| formula | case | theory | remark | initial-state ΔBE(Zn 1s) vs. the Zn mean in the defect-free film [eV] | Zn 1s binding energy shift without final-state effects, relative to the same atom in the absence of the defect [eV] |
|---|---|---|---|---|---|
| InGaZnO$_{4}$ in a low-density amorphous state at 5.53 g/cm³ | Zn atom (bonded to 4 O; 3.29 Å from the defect) at an O vacancy holding two H (charge +2; as one H on metal and a hydroxyl; the missing O was bonded to 1 Ga and 2 Zn; nearest metals Ga at 2.1 Å, Zn at 2.2 Å, Zn at 2.5 Å, Zn at 3.3 Å and Ga at 3.9 Å) | DFT-r2SCAN | not checked against measurements; a learned potential made the glass; without the cell's charged background, about 0.2 eV higher per unit of positive charge; with the core hole its sign may differ | -0.21 | 0.19 |